Computed values

| Formula | Symmetry | Method | Result |
|---|---|---|---|
| tetragonal TiPd4 | I4/m, #87 | GGA-PBEsol | frequency of the lowest Γ-point optical mode (negative values denote imaginary frequencies) 125.1 cm-1 |
| monoclinic CsAgSn2O3 | C2, #5 | GGA-PBEsol | frequency of the lowest Γ-point optical mode (negative values denote imaginary frequencies) 28.04 cm-1; average high-frequency dielectric constant 5.798; polarization-averaged long-wavelength refractive index 2.408 |